## (110) facet of NiAl, Al/Ni-terminated, with adsorbed N(CH₃)₂, 0.94 nm² cell
rev-vdW-DF2 results
remark: not checked against measurements; a forced packing, past saturation; may be far too high, as forms that rebuild the surface were set aside
mean formation energy per adsorbate at 8.5 per nm², referenced to CH₄(g), NH₃(g) and H₂(g): 3.47 eV

## an adlayer of MoCp on Mo(321), 1.67 nm² cell
optB88-vdW//rev-vdW-DF2 results
remark: not checked against measurements
average formation energy per adsorbate at a coverage of 0.6 nm⁻², relative to bulk Mo and gas-phase CH₄ and H₂: 3.76 eV
average formation energy per adsorbate at a coverage of 1.2 nm⁻², relative to bulk Mo and gas-phase CH₄ and H₂: 3.63 eV
average formation energy per adsorbate at a coverage of 1.8 nm⁻², relative to bulk Mo and gas-phase CH₄ and H₂: 3.67 eV
average formation energy per adsorbate at a coverage of 2.4 nm⁻², relative to bulk Mo and gas-phase CH₄ and H₂: 3.66 eV
average formation energy per adsorbate at a coverage of 3.6 nm⁻², relative to bulk Mo and gas-phase CH₄ and H₂: 4.15 eV
average formation energy per adsorbate at a coverage of 4.2 nm⁻², relative to bulk Mo and gas-phase CH₄ and H₂: 4.34 eV

## (100) facet of CoSi, Co/Si-terminated, with adsorbed CH₂CHCH₂, 1.17 nm² cell
r2SCAN+rVV10//rev-vdW-DF2 results
remark: not checked against measurements; lies above a mixture of thinner and denser layers in rev-vdW-DF2; the slab's lower magnetic state isn't used
average formation energy per adsorbate at a coverage of 6.0 nm⁻², relative to gas-phase CH₄ and H₂: 3.09 eV

## atomic phosphorus overlayer on the rhodium (111) surface, 1.01 nm² cell
r2SCAN+rVV10//rev-vdW-DF2 results
remark: the surface itself rearranges; lies above a mixture of thinner and denser layers in rev-vdW-DF2; the slab's lower magnetic state isn't used
average formation energy per adsorbate at a coverage of 17.9 nm⁻², relative to gas-phase PH₃ and H₂: -0.87 eV

## atomic Br adlayer on Al-terminated Al₃Ta(110), 1.4 nm² cell
optB88-vdW//rev-vdW-DF2 results
remark: not checked against measurements
mean reaction energy per adsorbate for forming the adlayer from Br₂(g), at 0.7 nm⁻²: -2.21 eV
mean reaction energy per adsorbate for forming the adlayer from Br₂(g), at 2.9 nm⁻²: -2.13 eV
mean reaction energy per adsorbate for forming the adlayer from Br₂(g), at 4.3 nm⁻²: -2.08 eV

## an adlayer of CH3O on Al/Rh-terminated RhAl(110), 1.01 nm² cell
optB88-vdW//rev-vdW-DF2 results
remark: not checked against measurements; the surface itself rearranges; at best metastable in rev-vdW-DF2; may be far too high, as forms that rebuild the surface were set aside
mean formation energy per adsorbate at 12.9 per nm², referenced to CH₄(g), H₂O(g) and H₂(g): 0.81 eV

## Si-terminated CoSi₂(111) with an adlayer of NH₂, 1.12 nm² cell
r2SCAN+rVV10//rev-vdW-DF2 results
remark: not checked against measurements; the surface itself rearranges
average formation energy per adsorbate at a coverage of 9.9 nm⁻², relative to gas-phase NH₃ and H₂: -0.70 eV
average formation energy per adsorbate at a coverage of 11.7 nm⁻², relative to gas-phase NH₃ and H₂: -0.61 eV
average formation energy per adsorbate at a coverage of 12.6 nm⁻², relative to gas-phase NH₃ and H₂: -0.49 eV
average formation energy per adsorbate at a coverage of 16.1 nm⁻², relative to gas-phase NH₃ and H₂: -0.05 eV

## atomic aluminum overlayer on the ruthenium (0001) surface, 1.02 nm² cell
r2SCAN+rVV10//rev-vdW-DF2 results
remark: not checked against measurements; lies above a mixture of thinner and denser layers in rev-vdW-DF2
average formation energy per adsorbate at a coverage of 3.9 nm⁻², relative to bulk Al: -0.96 eV
average formation energy per adsorbate at a coverage of 5.9 nm⁻², relative to bulk Al: -1.14 eV
average formation energy per adsorbate at a coverage of 7.9 nm⁻², relative to bulk Al: -1.11 eV

## an adlayer of CH3C on Si/Ti-terminated Ti5Si3(0001), 1.44 nm² cell
RPBE//rev-vdW-DF2 results
remark: not checked against measurements; its magnetic state may differ from rev-vdW-DF2's; the program warned about an electronic state
average formation energy per adsorbate at a coverage of 2.8 nm⁻², relative to gas-phase CH₄ and H₂: 1.83 eV
average formation energy per adsorbate at a coverage of 5.6 nm⁻², relative to gas-phase CH₄ and H₂: 2.29 eV
average formation energy per adsorbate at a coverage of 6.9 nm⁻², relative to gas-phase CH₄ and H₂: 2.45 eV
average formation energy per adsorbate at a coverage of 8.3 nm⁻², relative to gas-phase CH₄ and H₂: 2.60 eV
average formation energy per adsorbate at a coverage of 9.0 nm⁻², relative to gas-phase CH₄ and H₂: 2.78 eV

## CH₂CHCH₂-covered Si-terminated PtSi(011) (cell axes b < a < c), 1.58 nm² cell
r2SCAN+rVV10//rev-vdW-DF2 results
remark: not checked against measurements; the surface itself rearranges
average formation energy per adsorbate at a coverage of 7.6 nm⁻², relative to gas-phase CH₄ and H₂: 3.15 eV

## an adlayer of SiF on Ir(111), 1.03 nm² cell
optB88-vdW//rev-vdW-DF2 results
mean formation energy per adsorbate at 1.0 per nm², referenced to HF(g), SiH₄(g) and H₂(g): -3.24 eV
mean formation energy per adsorbate at 3.9 per nm², referenced to HF(g), SiH₄(g) and H₂(g): -3.16 eV
mean formation energy per adsorbate at 5.8 per nm², referenced to HF(g), SiH₄(g) and H₂(g): -3.08 eV
mean formation energy per adsorbate at 7.8 per nm², referenced to HF(g), SiH₄(g) and H₂(g): -2.92 eV
mean formation energy per adsorbate at 9.7 per nm², referenced to HF(g), SiH₄(g) and H₂(g): -2.72 eV
mean formation energy per adsorbate at 10.7 per nm², referenced to HF(g), SiH₄(g) and H₂(g): -2.52 eV

## NH₂ on Ni-terminated delta-Ni₂Si(100), cell setting b < a < c, 1.05 nm² cell
r2SCAN+rVV10//rev-vdW-DF2 results
remark: not checked against measurements; the surface itself rearranges
average formation energy per adsorbate at a coverage of 11.5 nm⁻², relative to gas-phase NH₃ and H₂: -0.17 eV
average formation energy per adsorbate at a coverage of 14.3 nm⁻², relative to gas-phase NH₃ and H₂: 0.11 eV

## (111) facet of NiSi, Ni/Si-terminated, with adsorbed SiCl, 1.16 nm² cell
RPBE//rev-vdW-DF2 results
remark: not checked against measurements; the surface itself rearranges; at best metastable in rev-vdW-DF2
mean formation energy per adsorbate at 11.2 per nm², referenced to SiH₄(g), HCl(g) and H₂(g): -0.01 eV

## θ-CuAl₂(001) slab with Al termination and an OH adsorbate layer, 1.46 nm² cell
r2SCAN+rVV10//rev-vdW-DF2 results
remark: not checked against measurements; the surface itself rearranges
average formation energy per adsorbate at a coverage of 10.9 nm⁻², relative to gas-phase H₂O and H₂: -1.72 eV

## overlayer of CH₃C on the TiSi₂(131) slab terminated by both Si and Ti atoms (Strukturbericht C54, bulk axes a < b < c), 1.11 nm² cell
RPBE//rev-vdW-DF2 results
remark: not checked against measurements
average formation energy per adsorbate at a coverage of 0.9 nm⁻², relative to gas-phase CH₄ and H₂: 2.07 eV
average formation energy per adsorbate at a coverage of 1.8 nm⁻², relative to gas-phase CH₄ and H₂: 2.08 eV
average formation energy per adsorbate at a coverage of 2.7 nm⁻², relative to gas-phase CH₄ and H₂: 2.14 eV
average formation energy per adsorbate at a coverage of 3.6 nm⁻², relative to gas-phase CH₄ and H₂: 2.14 eV
average formation energy per adsorbate at a coverage of 5.4 nm⁻², relative to gas-phase CH₄ and H₂: 2.26 eV
average formation energy per adsorbate at a coverage of 7.2 nm⁻², relative to gas-phase CH₄ and H₂: 2.42 eV

## Si-terminated NbSi₂(101̄2) with an adlayer of SiF, 1.53 nm² cell
rev-vdW-DF2 results
remark: not checked against measurements; the surface itself rearranges; at best metastable in rev-vdW-DF2
mean formation energy per adsorbate at 11.7 per nm², referenced to HF(g), SiH₄(g) and H₂(g): -1.29 eV
mean formation energy per adsorbate at 13.0 per nm², referenced to HF(g), SiH₄(g) and H₂(g): -1.19 eV

## an adlayer of atomic Mo on Si-terminated tetragonal MoSi2(112), 1.24 nm² cell
rev-vdW-DF2 results
remark: not checked against measurements; at best metastable in rev-vdW-DF2; lies above a mixture of thinner and denser layers in rev-vdW-DF2; may be far too high, as forms that rebuild the surface were set aside
average formation energy per adsorbate at a coverage of 11.3 nm⁻², relative to bulk Mo: 0.66 eV

## atomic Mo adlayer on Si-terminated Mo₃Si(110), 1.35 nm² cell
r2SCAN+rVV10//rev-vdW-DF2 results
remark: not checked against measurements; lies above a mixture of thinner and denser layers in rev-vdW-DF2
average formation energy per adsorbate at a coverage of 3.0 nm⁻², relative to bulk Mo: 0.86 eV
average formation energy per adsorbate at a coverage of 5.9 nm⁻², relative to bulk Mo: 0.70 eV
average formation energy per adsorbate at a coverage of 8.9 nm⁻², relative to bulk Mo: 0.68 eV
average formation energy per adsorbate at a coverage of 10.3 nm⁻², relative to bulk Mo: 0.66 eV
average formation energy per adsorbate at a coverage of 11.8 nm⁻², relative to bulk Mo: 0.61 eV
average formation energy per adsorbate at a coverage of 13.3 nm⁻², relative to bulk Mo: 0.57 eV

## an adlayer of atomic Sc on Al/Sc-terminated Al3Sc(111), 1.16 nm² cell
rev-vdW-DF2 results
remark: not checked against measurements; lies above a mixture of thinner and denser layers in rev-vdW-DF2
average formation energy per adsorbate at a coverage of 6.9 nm⁻², relative to bulk Sc: 0.11 eV

## CN adlayer on the Si-terminated TiSi(210) surface (b < c < a), 0.97 nm² cell
r2SCAN+rVV10//rev-vdW-DF2 results
remark: not checked against measurements; at best metastable in rev-vdW-DF2; a forced packing, past saturation
mean formation energy per adsorbate at 13.3 per nm², referenced to CH₄(g), NH₃(g) and H₂(g): 3.69 eV

## an adlayer of CH on Ni(111), 0.85 nm² cell
optB88-vdW//rev-vdW-DF2 results
remark: not checked against measurements
average formation energy per adsorbate at a coverage of 1.2 nm⁻², relative to gas-phase CH₄ and H₂: 1.03 eV
average formation energy per adsorbate at a coverage of 4.7 nm⁻², relative to gas-phase CH₄ and H₂: 1.02 eV
average formation energy per adsorbate at a coverage of 7.1 nm⁻², relative to gas-phase CH₄ and H₂: 1.09 eV
average formation energy per adsorbate at a coverage of 9.4 nm⁻², relative to gas-phase CH₄ and H₂: 1.16 eV
average formation energy per adsorbate at a coverage of 10.6 nm⁻², relative to gas-phase CH₄ and H₂: 1.27 eV
average formation energy per adsorbate at a coverage of 11.8 nm⁻², relative to gas-phase CH₄ and H₂: 1.36 eV

## N(CH₃)₂-covered Al-terminated γ-TiAl(110), 1.37 nm² cell
optB88-vdW//rev-vdW-DF2 results
remark: not checked against measurements
mean formation energy per adsorbate at 0.7 per nm², referenced to CH₄(g), NH₃(g) and H₂(g): 0.82 eV
mean formation energy per adsorbate at 1.5 per nm², referenced to CH₄(g), NH₃(g) and H₂(g): 0.83 eV
mean formation energy per adsorbate at 2.2 per nm², referenced to CH₄(g), NH₃(g) and H₂(g): 0.89 eV
mean formation energy per adsorbate at 2.9 per nm², referenced to CH₄(g), NH₃(g) and H₂(g): 0.92 eV
mean formation energy per adsorbate at 3.7 per nm², referenced to CH₄(g), NH₃(g) and H₂(g): 0.99 eV
mean formation energy per adsorbate at 4.4 per nm², referenced to CH₄(g), NH₃(g) and H₂(g): 1.06 eV

## adlayer of CoCp on Co(0001), 1.33 nm² cell
optB88-vdW//rev-vdW-DF2 results
remark: not checked against measurements
average formation energy per adsorbate at a coverage of 0.8 nm⁻², relative to bulk Co and gas-phase CH₄ and H₂: 5.13 eV
average formation energy per adsorbate at a coverage of 1.5 nm⁻², relative to bulk Co and gas-phase CH₄ and H₂: 5.16 eV
average formation energy per adsorbate at a coverage of 2.3 nm⁻², relative to bulk Co and gas-phase CH₄ and H₂: 5.13 eV
average formation energy per adsorbate at a coverage of 3.0 nm⁻², relative to bulk Co and gas-phase CH₄ and H₂: 5.19 eV
average formation energy per adsorbate at a coverage of 4.5 nm⁻², relative to bulk Co and gas-phase CH₄ and H₂: 5.76 eV
average formation energy per adsorbate at a coverage of 5.3 nm⁻², relative to bulk Co and gas-phase CH₄ and H₂: 5.97 eV

## (110) facet of CoAl, Al/Co-terminated, with adsorbed NH, 0.91 nm² cell
rev-vdW-DF2 results
remark: not checked against measurements; the program warned about an electronic state
average formation energy per adsorbate at a coverage of 11.0 nm⁻², relative to gas-phase NH₃ and H₂: -0.27 eV

## Si-terminated NiSi₂(111) with an adlayer of NH, 1.15 nm² cell
r2SCAN+rVV10//rev-vdW-DF2 results
remark: not checked against measurements; the surface itself rearranges; at best metastable in rev-vdW-DF2; lies above a mixture of thinner and denser layers in rev-vdW-DF2
average formation energy per adsorbate at a coverage of 11.3 nm⁻², relative to gas-phase NH₃ and H₂: 0.19 eV

## adlayer of Me-amd on Sc/Si-terminated ScSi(010) (axes c < a < b), 1.16 nm² cell, Me-amd: N,N'-dimethylacetamidinate
r2SCAN+rVV10//rev-vdW-DF2 results
remark: not checked against measurements
mean formation energy per adsorbate at 0.9 per nm², referenced to CH₄(g), NH₃(g) and H₂(g): 2.48 eV
mean formation energy per adsorbate at 1.7 per nm², referenced to CH₄(g), NH₃(g) and H₂(g): 2.41 eV
mean formation energy per adsorbate at 2.6 per nm², referenced to CH₄(g), NH₃(g) and H₂(g): 2.41 eV
mean formation energy per adsorbate at 3.4 per nm², referenced to CH₄(g), NH₃(g) and H₂(g): 2.39 eV

## adlayer of acac on Al-terminated RuAl(100), 1.07 nm² cell, acac: acetylacetonate
r2SCAN+rVV10//rev-vdW-DF2 results
remark: not checked against measurements; at best metastable in rev-vdW-DF2
mean formation energy per adsorbate at 4.7 per nm², referenced to CH₄(g), H₂O(g) and H₂(g): 4.43 eV

## an adlayer of CH on Si-terminated TaSi2(10-12), 1.53 nm² cell
optB88-vdW//rev-vdW-DF2 results
remark: not checked against measurements; the surface itself rearranges
average formation energy per adsorbate at a coverage of 7.9 nm⁻², relative to gas-phase CH₄ and H₂: 1.14 eV
average formation energy per adsorbate at a coverage of 9.8 nm⁻², relative to gas-phase CH₄ and H₂: 1.28 eV
average formation energy per adsorbate at a coverage of 10.5 nm⁻², relative to gas-phase CH₄ and H₂: 1.30 eV

## atomic iodine adsorbed as a layer on Si-terminated tetragonal WSi₂(112), 1.24 nm² cell
RPBE//rev-vdW-DF2 results
remark: not checked against measurements; the surface itself rearranges
mean reaction energy per adsorbate for forming the adlayer from I2(g), at 5.6 nm⁻²: -0.98 eV
mean reaction energy per adsorbate for forming the adlayer from I2(g), at 6.4 nm⁻²: -0.80 eV
mean reaction energy per adsorbate for forming the adlayer from I2(g), at 7.2 nm⁻²: -0.66 eV
mean reaction energy per adsorbate for forming the adlayer from I2(g), at 8.0 nm⁻²: -0.50 eV
mean reaction energy per adsorbate for forming the adlayer from I2(g), at 8.8 nm⁻²: -0.29 eV
mean reaction energy per adsorbate for forming the adlayer from I2(g), at 9.6 nm⁻²: -0.11 eV

## Mo/N-terminated β-Mo₂N(001) covered with atomic phosphorus, 1.08 nm² cell
optB88-vdW//rev-vdW-DF2 results
remark: not checked against measurements
average formation energy per adsorbate at a coverage of 0.9 nm⁻², relative to gas-phase PH₃ and H₂: -2.43 eV
average formation energy per adsorbate at a coverage of 3.7 nm⁻², relative to gas-phase PH₃ and H₂: -2.21 eV
average formation energy per adsorbate at a coverage of 5.6 nm⁻², relative to gas-phase PH₃ and H₂: -1.96 eV
average formation energy per adsorbate at a coverage of 9.3 nm⁻², relative to gas-phase PH₃ and H₂: -1.28 eV
average formation energy per adsorbate at a coverage of 13.0 nm⁻², relative to gas-phase PH₃ and H₂: -0.91 eV
average formation energy per adsorbate at a coverage of 16.7 nm⁻², relative to gas-phase PH₃ and H₂: -0.67 eV

## atomic F adlayer on Al-terminated Al₃Ti(110), 1.4 nm² cell
optB88-vdW//rev-vdW-DF2 results
remark: not checked against measurements; the surface itself rearranges; may be far too high, as forms that rebuild the surface were set aside
mean reaction energy per adsorbate for forming the adlayer from F₂(g), at 15.0 nm⁻²: -4.54 eV
mean reaction energy per adsorbate for forming the adlayer from F₂(g), at 18.6 nm⁻²: -4.50 eV

## CH adlayer on Si-terminated MnP-type RhSi(011) (b < a < c), 1.58 nm² cell
RPBE//rev-vdW-DF2 results
remark: not checked against measurements; the surface itself rearranges
average formation energy per adsorbate at a coverage of 12.0 nm⁻², relative to gas-phase CH₄ and H₂: 2.52 eV
average formation energy per adsorbate at a coverage of 12.6 nm⁻², relative to gas-phase CH₄ and H₂: 2.63 eV